First-principles data

Q: What does r²SCAN+rVV10 give for monoclinic BaAg2SiTeSe3 (Cm)?
A: The hole effective mass at 15° from the normal to the ab plane is 0.32 m₀, the hole effective mass along the b axis is 0.38 m₀ and the hole effective mass at 15 degrees from the crystallographic a direction is 0.66 m₀.